hexagonal Ni3Sc7 (P63mc)
functional: DFT (r2SCAN)
g(E_F): 1.29 per eV per atom

orthorhombic Zr2Hf2Mg (Cmcm)
functional: DFT (r2SCAN)
g(E_F): 0.67 per eV per atom

tetragonal ZnPd7Sb2 (I4/mmm)
functional: DFT (r2SCAN)
g(E_F): 0.34 per eV per atom

Y2ScAl (P4mm)
functional: DFT (r2SCAN)
g(E_F): 0.72 per eV per atom

monoclinic Ru3NiSb8 (P2/m)
functional: DFT (r2SCAN)
g(E_F): 0.27 per eV per atom

monoclinic Mo3W2Nb2 (C2/m)
functional: DFT (r2SCAN)
g(E_F): 0.46 per eV per atom

tetragonal Nb4SrO6 (P4/mmm)
functional: DFT (r2SCAN)
g(E_F): 0.22 per eV per atom

tetragonal Sn2MgSc (P4/mmm)
functional: DFT (r2SCAN)
g(E_F): 0.54 per eV per atom